Fe<sub>2</sub>CoNi<sub>2</sub> (I4mm) (uniaxial strain ε = -2.4% along [001]) was studied in GGA-PBEsol, where its a equals 2.450 angstrom, its unit-cell edge length c equals 17.66 angstrom, its theoretical density equals 9.026 g/cm3, its mean nearest-neighbour (NN) spacing equals 2.435 angstrom, its shortest Co–neighbor distance in the first coordination shell equals 2.412 angstrom and its distance from cobalt to the furthest atom in its first coordination sphere equals 2.501 angstrom.